Calculated properties

Within DFT-r2SCAN, Co4FeSc (space group F-43m) is found to have a stiffness coefficient c11 of 200 GPa, a stiffness coefficient c12 of 150 GPa and a stiffness coefficient c44 of 71.1 GPa.
Within DFT-r2SCAN, Al2Cu3 (space group R-3m) is found to have an Im ε_inter at ħω = 0.5 eV of 16, an Im ε_inter at ħω = 0.75 eV of 5.4, an Im ε_inter at ħω = 1 eV of 3.8, an Im ε_inter at ħω = 1.25 eV of 4.7, an Im ε_inter at ħω = 1.5 eV of 17 and an Im ε_inter at ħω = 2 eV of 31.